Calculated properties

α-cristobalite SiO2(101) with 4.9 single silanols per nm², band of the O-C stretch of CH3 bonded to O (the lower in wavenumber of 2 such; one mode per cell) at the reacting site after the step O-Hf(OMe)3* + H2O → O-Hf(OH)(OMe)2* + MeOH (earlier: Hf(OMe)4 monomer binds at O-H and loses OMe as MeOH), 1.6 nm² cell by rev-vdW-DF2 (remark: not checked against measurements; the product may have lower forms) => infrared intensity per cell for polarization perpendicular to the surface 38 km/mol